DFT results

1. monoclinic BaSrLuBiO6 (space group P2_1): DFT-r2SCAN ΔH_f -2.7 eV per atom
2. zinc-blende GeSi: an estimate of the branch point (r2SCAN) branch-point energy relative to the valence band maximum -0.17 eV
3. realgar (As4S4) (space group P21/c), interstitial P: the study of a defect in HSE06 (with r2SCAN+rVV10's lattice and size correction) HSE06 donor ionization energy 1.99 eV, defect acceptor ionization energy E_A − E_V calculated with HSE06 1.07 eV, deepest defect transition level measured from the nearer of the VBM and CBM (HSE06) 1.07 eV
4. triclinic MnV2TeO7 (space group P-1): DFT-r2SCAN particle elongation (Gibbs–Wulff construction) 1.3, degree of flatness of the equilibrium particle shape 2.196, area fraction of the dominant facet family in the Wulff shape 56 %, area-averaged γ of the equilibrium crystal shape (ECS) 0.50 J m⁻², nanoparticle formation energy (size 5 nm) -2.079 eV per atom, sphericity (Wulff construction) 0.76
5. orthorhombic lead aluminate (PbAl2O4) (space group Ama2): G0W0@r2SCAN (with r2SCAN's spin-orbit coupling added) computed direct QP gap (G₀W₀+SOC) 6.07 eV, computed minimum direct gap minus fundamental gap from G0W0 with spin-orbit coupling 0.00 eV
6. orthorhombic SrAu3Zn2 (space group Cmcm): DFT-r2SCAN mass density 10.73 g/cm^3, ΔE vs. competing phases 6 meV per atom, atomization energy per atom 3.05 eV per atom, DOS at the Fermi level 0.30 per eV per atom
7. orthorhombic Sc3GeSe2 (space group Immm): DFT-r2SCAN mass density 4.90 g/cm^3, ΔE vs. competing phases -20 meV per atom, atomization energy per atom 5.10 eV per atom, DOS at the Fermi level 0.31 per eV per atom
8. monoclinic Zr8C3N4 (space group C2/m): DFT-PBEsol bulk modulus K 232 GPa
9. KLi3SiO4 (space group I4/m): DFT-r2SCAN G 40 GPa, Young modulus 101 GPa
10. monoclinic Hg2InBi5(11-1) surface (space group Cm): RPBE γ_surf 0.0 J m⁻²
11. TiCrC2 (space group R-3m): DFT-r2SCAN computed bandgap 0.0 eV
12. RuTaO4 (space group I41md): r2SCANh ΔH_f -2.3 eV per atom
13. tetragonal Ba4LaO4N (space group I4): DFT-r2SCAN volume 21 A^3/atom
14. cubic PtAsP (space group P2_13): derived from a search for surface states (r2SCAN) semilocal E_g(surface)/E_g(bulk) 16 %
15. monoclinic potassium metathiosilicate (K2SiS3) (space group C2/m): DFT-HSE06 ΔH_f -1.2 eV per atom
16. orthorhombic CaNi3Zn2 (space group Cmmm): DFT-r2SCAN volume 15 A^3/atom
17. hexagonal Re3Pd(21-30) surface (space group P6_3/mmc): DFT-r2SCAN γ_surf 3.0 J m⁻²
18. Bi2SiTe4 (space group R-3m): rev-vdW-DF2 mass density 7.13 g/cm^3, ΔE vs. competing phases 88 meV per atom
19. tetragonal thallium gallium ditelluride (TlGaTe2) (space group I4/mcm): r2SCAN+rVV10 donor level depth E_C − E_D (hydrogenic model) 2.8 meV, effective Bohr radius of a hydrogenic donor 85.0 Å, ε_static (point-charge screening) 30.1
20. MnCo5Ga2 (space group P4/mmm): DFT-r2SCAN area-averaged γ of the equilibrium crystal shape (ECS) 2.17 J m⁻², degree of flatness of the equilibrium particle shape 1.01, particle elongation (Gibbs–Wulff construction) 1, sphericity (Wulff construction) 0.96, nanoparticle formation energy (size 5 nm) 0.003 eV per atom
21. triclinic K3In2Te4 (space group P-1): DFT-r2SCAN mass density 3.66 g/cm^3, ΔE vs. competing phases 51 meV per atom, atomization energy per atom 2.73 eV per atom
22. ZrCoBi (space group F-43m): RPA on RPBE's orbitals, for r2SCAN's lowest face γ_RPA 1.70 J m⁻²
23. InMo3Te3 (space group P63/m): r2SCAN+rVV10 G 25 GPa, Young modulus 63 GPa
24. monoclinic AgAl15Bi8As8 (space group C2): r2SCAN+rVV10 ΔH_f -0.2 eV per atom
25. tetragonal MnIr8 (space group I4/mmm): DFT-r2SCAN current spin polarisation (positive for majority spin) -3 %, smallest principal value of the plasma frequency tensor 5.62 eV, plasma frequency maximized over polarization directions 5.87 eV, resistivity scaling figure of merit ρ_0 × λ 8.2 10⁻¹⁶ Ω m², ρλ along the best axis 7.5 10⁻¹⁶ Ω m², (ρλ)_max (worst axis) 8.5 10⁻¹⁶ Ω m²
26. CsGdCdS3 (space group Cmcm): DFT-r2SCAN ΔH_f -1.7 eV per atom
27. AgCd2AlTe4 (space group I-42m): r2SCAN+rVV10 bulk modulus K 46 GPa
28. monoclinic Ag2Ga2SeS3 (space group C2): r2SCAN+rVV10 ΔH_f -0.6 eV per atom
29. CuCd2InSe4 (space group I-42m): DFT-r2SCAN mass density 5.60 g/cm^3, ΔE vs. competing phases 9 meV per atom, atomization energy per atom 2.97 eV per atom
30. SrWN3 (space group C2/c): DFT-r2SCAN volume 16 A^3/atom
31. monoclinic Zr3AsTe3 (space group Cm): r2SCAN+rVV10 volume 26 A^3/atom
32. monoclinic C4S2F12(100) surface (space group P2_1/c): r2SCAN+rVV10 E_vac − E_VBM 8.2 eV